Simulation summary

Within r²SCAN+rVV10, the etch step (*O)Si(OH)3 + H2O(g) → *OH + Si(OH)4(g) (H2O breaking the last Si-O back bond; once the site has reacted with 2 H2O) on α-quartz SiO$_2$(10$\bar{1}$0) with a vicinal silanol density of 7.6 nm⁻² (1.31 nm² slab model) is found to have a zero-point correction to the activation barrier (from the adsorbed state) of -0.09 eV, a zero-point correction to the transition-state energy (relative to the separated reactants) of 0.04 eV, a zero-point correction to the adsorption energy before reaction of 0.13 eV and a zero-point correction to the reaction energy (from the separated reactants to the separated products) of 0.01 eV.